Crystal, Symmetry, System, Functional, Result
Ti2Ta2NbCo5, No. 123, -1.5% biaxial strain in the (110) plane, PBE, volume per atom 13.6 Å³/atom
CuRh2Se4, Fd-3m, +1% biaxial strain in the (110) plane, PBEsol, volume per atom 19.2 Å³/atom
NbWCN, No. 156, "+2.25% biaxial strain in the (0001) plane, other dimensions held", PBEsol, N(E) within ~0.2 eV of EF 0.161 states/eV per atom; average band velocity magnitude at EF 3.068 10⁵ m/s; elastic strain energy 28.25 meV/atom; mean in-plane stress σ∥ (positive = tensile) 17.83 GPa
RbFeTe2, No. 15, -, PBE, formation energy from the elements -0.49 eV per atom